otherwise H-passivated 4H-SiC(000-1), reaction SiCl3CH3(g) → SiCl2CH3* + Cl* (dissociative adsorption) at two neighbouring top atoms (bare C and bare C), 0.98 nm² supercell | r²SCAN+rVV10 | zero-point energy correction to the activation energy from the adsorbed state: -0.01 eV | difference in zero-point energy between the transition state and the separated reactants: 0.00 eV | zero-point energy correction to the adsorption energy before reaction: 0.01 eV | zero-point vibrational energy (ZPVE) correction to the reaction energy of the product relative to the separated reactants: 0.06 eV
gas-phase reaction Hf(OEt)4 + H2O → Hf(OH)(OEt)3 + EtOH | ωB97M-V//PBE0-D3(BJ) (remark: not checked against measurements; the saddle lies below the separated products; the reactants first form a complex; the barrier from the reactants' complex may be much higher) | one-step activation enthalpy at 298 K relative to the separated reactants: -14.1 kJ/mol | activation Gibbs energy ΔG‡ at 298 K and 1 bar for a single step, with separated reactants as the zero of energy: 38 kJ/mol | activation Gibbs energy ΔG‡ at 500 K and 1 bar for a single step, with separated reactants as the zero of energy: 74 kJ/mol | activation Gibbs energy ΔG‡ at 700 K and 1 bar for a single step, with separated reactants as the zero of energy: 109 kJ/mol
electron-attachment-induced fragmentation of vapor-phase SiBr3I into SiBr2I⁻ and neutral Br | r²SCAN-D4//ωB97X-D3(BJ) (remark: not checked against measurements) | thermodynamic threshold energy at 0 K: 0.63 eV
splitting of surface-bound Mo(NH)(PF3) into surface-bound MoN(PF3) and one hydrogen adatom on the (001) face of beta-Mo2N terminated by molybdenum and nitrogen | rev-vdW-DF2 (remark: the barrier may be far too high, as the path may not begin at the reactant's lowest pose) | dTS(N-H), breaking bond: 1.52 Å | ν‡ (magnitude of the imaginary frequency, fixed slab): 1164 cm-1 | net adsorbate charge at the transition state from Bader analysis: -0.78 e | ZPE(TS) − ZPE(reactant state): -0.14 eV
Si(CH3)(OC(CH3)(CHC(CH3)(O)))(ads) on Co(0001) | RPBE//rev-vdW-DF2 (remark: the same calculation in rev-vdW-DF2 missed its lab check) | ΔE_form (ref. CH4(g), SiH4(g), H2O(g), H2(g)): 6.38 eV
reaction Ru(C6H6)(chd)* → Ru(cyclo[CCHCHCHCHCH])(chd)* + H* on Ru(0001) precovered with 1.3 chd per nm², 1.59 nm² cell, chd: 1,3-cyclohexadiene | harmonic transition-state theory on rev-vdW-DF2 (remark: this method missed its lab check on clean surfaces' barriers; the search may have missed a lower arrangement of the layer; may be too fast, as any rise to the separated fragments isn't counted) | log₁₀ of the forward rate constant kf (s⁻¹) at 200 °C: 7.6 | log₁₀ of the forward rate constant kf (s⁻¹) at 300 °C: 8.6 | log₁₀ of the forward rate constant kf (s⁻¹) at 400 °C: 9.3
amorphous In-Ga-Zn-O (In:Ga:Zn = 1:3:2), Zn atom (bonded to 3 O and 1 H; to 4 O without the defect; 1.71 Å from the defect) at an O vacancy holding two H (charge 0; as two H on metals; the missing O was bonded to 2 Ga and 1 Zn; nearest metals Ga at 1.9 Å, Ga at 2.0 Å, Zn at 2.2 Å, Ga at 3.1 Å and Ga at 3.2 Å) | r²SCAN (remark: not checked against measurements; a learned potential made the glass; with the core hole its sign may differ) | initial-state contribution to the Zn 1s binding energy shift from the average over Zn atoms in the defect-free film: 0.16 eV | initial-state zinc 1s core-electron binding energy minus that of the same atom without the defect: 0.26 eV
Hf1 N1 (space group Fm-3m, no. 225), vacancy-mediated migration of Au, replacing hafnium, with a hafnium-site vacancy as its partner | PBEsol on r²SCAN geometries (remark: not checked against measurements) | impurity–vacancy binding energy (positive if attractive): 0.92 eV
Mo1 P1 (space group P-6m2, no. 187), freestanding 3.08 nm thick membrane with (10-10) surface orientation, made, 22 atomic layers thick, inequivalent surfaces, P termination on top, current in the [1-210] direction at 300 K | PBEsol on rescaled r²SCAN geometries (remark: not checked against measurements) | ballistic conductance per unit width at E − EF = -0.2 eV: 24.4 G₀/nm | ballistic conductance per unit width at E − EF = -0.1 eV: 22.4 G₀/nm | ballistic conductance per unit width at E − EF = +0.1 eV: 22.1 G₀/nm | ballistic conductance per unit width at E − EF = +0.2 eV: 22.2 G₀/nm
α-cristobalite SiO2(101) with single silanols (one OH per surface Si) at 4.9 per nm², reaction Y-O-H* + Hf(NMe2)4 → Y-O-Hf(NMe2)3* + HNMe2 (next cycle's ligand exchange; following O-H* + YCp3 → O-Y(C5H5)2* + CpH and then O-Y(C5H5)2* + H2O → O-Y(C5H5)(OH)* + CpH and then O-Y(C5H5)(OH)* + H2O → O-Y(OH)2* + CpH; the grafted Y is bonded to three O and one OH of the surface), 1.63 nm² supercell | r²SCAN+rVV10 (remark: a surface group had already gained or lost an atom, unlike in the equation; the reference surface relaxed to a lower form; the starting fragment isn't quite the equation's) | transition-state interatomic distance of the H–N bond made in the reaction: 1.43 Å | transition-state interatomic distance of the Hf–O bond made in the reaction: 2.09 Å | transition-state interatomic distance of the O–H bond broken in the reaction: 1.12 Å | transition-state interatomic distance of the Hf–N bond broken in the reaction: 2.25 Å | lower bound on ν_imag at the transition state: 687 cm-1
W on Mo's site in free-standing monolayer 2H-MoS2 | r²SCAN+rVV10 | thermodynamically stable charge state with the Fermi level at mid-gap: 0.00 e
hydroxylated m-ZrO2(-111) with 4.5 bridging OH/nm², band of the O-H stretch of OH bonded to two Zr (the lower in wavenumber of 2 such; one mode per cell) at the reacting site after the step O-H* + HfCl4 → O-HfCl3* + HCl, 1.3 nm² surface cell | GGA-PBEsol (remark: not checked against measurements; the product may have lower forms; rough, from few k-points) | IR intensity per cell summed over both in-plane directions: 170 km/mol
Hf1 Os1 Si1 (space group Ima2, no. 46), r²SCAN geometry, c < a < b setting | HSE | ballistic-limit conductance per cross-sectional area, current crossing the (111) plane: 0.224 ×10¹⁵ S/m²
monoclinic Ga2O3, N-for-O substitution, O site with 3 Ga ligands, mean bond length 1.91 Å, net spin moment 1 μB when the charge is +4 and 0 μB when it is +3 | DD-r²SCAN + one-dimensional multiphonon theory with HSE06 coupling (remark: it has rearranged away from the named sites; the same atoms are lower as another defect; one charge is never the lowest (negative U); the spin is unsure; other routes probably dominate; depends on where the coupling is taken; such values missed their lab check badly, and real capture can be far faster) | electron capture cross-section σn at room temperature via direct multiphonon emission, defect charge q = +4 before capture: 2.2e-23 cm²
2H-AlN, As-for-N substitution, charge +3, spin 1/2, about C1 symmetry, nucleus: Al with 4 N at 1.86 to 1.91 Å, 4.96 Å from the atom with the most spin | DD-PBE0 on HSE06 geometries (remark: the isotropic part lacks core polarization) | ²⁷Al isotropic hyperfine coupling constant: 8.54 MHz | b(²⁷Al) = (A∥ − A_iso)/2: 2.02 MHz
Al vacancy on Al-terminated θ-CuAl2(110), surface atoms displaced to the lowest-energy structure found in the as-cut cell | r²SCAN (remark: not checked against measurements; the path runs obliquely to this direction) | Vineyard attempt frequency along [1-11]: 5.4 THz | imaginary frequency of the transition state for diffusion along [1-11] (absolute value): 2.0 THz